Formula	Symmetry	Method	r2SCAN energy change on adsorption of H₂ without dissociation [eV]
(01-1)-oriented triclinic InVO₄ surface	P-1	r²SCAN	-0.21